Simulation summary

At the DFT (r2SCAN) level, Ni3Ag in #221 shows an E_form of 0.27 eV atom⁻¹.

According to DFT (PBEsol), AgTl2AlF6 in Fm-3m has an E_form of -2.33 eV atom⁻¹.

According to DFT (PBEsol), GeMoO4 in #109 has an E_form of -1.75 eV atom⁻¹.

According to PET-OMAD-S+D3(BJ) (machine-learned potential), HfSe2Br2 in #12 has an E_form of -1.23 eV atom⁻¹.

According to DFT (LDA), LiHfIrPb in #216 has an E_form of -0.53 eV atom⁻¹.

At the DFT (r2SCAN) level, CaYZn4 in #216 shows an E_form of -0.32 eV atom⁻¹.

According to hybrid DFT (HSE06), Ti3MoSi2Ge2 in #25 has an E_form of -0.39 eV atom⁻¹.

At the DFT (PBEsol) level, ordered Mg0.2Zn0.8Se in #82 shows an E_form of -0.77 eV atom⁻¹.

According to hybrid DFT (HSE06), TiAgAl5 in #123 has an E_form of -0.12 eV atom⁻¹.

At the DFT (PBEsol) level, HfMn3CuZn in #160 shows an E_form of -0.05 eV atom⁻¹.

At the hybrid DFT (HSE06) level, VTa2NbC4 in P4/mmm (remark: doubtful: it includes the strain energy of another functional's geometry) shows an E_form of -0.64 eV atom⁻¹.

According to DFT (LDA), Sn3Si2Ge in #44 (remark: doubtful: it includes the strain energy of another functional's geometry) has an E_form of 0.09 eV atom⁻¹.

At the hybrid DFT (HSE06) level, TiAl2Si in #119 (remark: doubtful: it includes the strain energy of another functional's geometry) shows an E_form of -0.44 eV atom⁻¹.

According to DFT (PBEsol), Mo2AlRh in #139 has an E_form of -0.32 eV atom⁻¹.

At the DFT (r2SCAN) level, WNi3 in I4/mmm shows an E_form of -0.04 eV atom⁻¹.

At the PET-MAD-S 1.6 (machine-learned potential) level, Ru7Ir in #35 shows an E_form of -0.03 eV atom⁻¹.

According to DFT (PBEsol), HfNbGe2 in #166 has an E_form of -0.41 eV atom⁻¹.

According to AM05, TaPt2Ag in #139 has an E_form of -0.42 eV atom⁻¹.

At the DFT (PBEsol) level, ordered Mg0.25Zn0.75O in #38 shows an E_form of -1.75 eV atom⁻¹.

According to hybrid DFT (HSE06), Ti4Pt4GeSi3 in #121 (remark: doubtful: it includes the strain energy of another functional's geometry) has an E_form of -1.10 eV atom⁻¹.

According to hybrid DFT (HSE06), Ca2IrGaN in #123 has an E_form of -0.52 eV atom⁻¹.

According to SCAN, CaAgInSi2 in #119 (remark: doubtful: it includes the strain energy of another functional's geometry) has an E_form of -0.18 eV atom⁻¹.

According to DFT (LDA), Zr6Ti4CuAg in #139 (remark: doubtful: it includes the strain energy of another functional's geometry) has an E_form of 0.02 eV atom⁻¹.

At the vdW-DF-C09 level, Cu3Ni in #166 (remark: doubtful: it includes the strain energy of another functional's geometry) shows an E_form of 0.04 eV atom⁻¹.

According to N12, Ge4TeSeS4 in #1 (remark: doubtful: it relaxed to a cell whose proportions differ from the given one's by over 8%) has an E_form of -0.20 eV atom⁻¹.

At the DFT (PBEsol) level, GdVO4 in P4/nbm shows an E_form of -2.99 eV atom⁻¹.

According to DFT (r2SCAN), SrMgAu2In2 in #164 has an E_form of -0.59 eV atom⁻¹.

At the AM05 level, Y2Se3 in R-3c shows an E_form of -1.84 eV atom⁻¹.

At the mBEEF level, LaY5Al4 in #123 (remark: doubtful: it includes the strain energy of another functional's geometry) shows an E_form of -0.36 eV atom⁻¹.

According to r2SCAN+SOC, ScTaP2 in #123 has an E_form of -1.11 eV atom⁻¹.

At the DFT (PBEsol) level, BaCa2Zn in #123 shows an E_form of -0.07 eV atom⁻¹.

At the DFT (LDA) level, PbSe in P63mc (remark: doubtful: it includes the strain energy of another functional's geometry) shows an E_form of -0.29 eV atom⁻¹. As measured, PbSe (Fm-3m) has a formation enthalpy of -98.5 kJ/mol (298.15 K, mean of electrochemical cell and calorimetry values).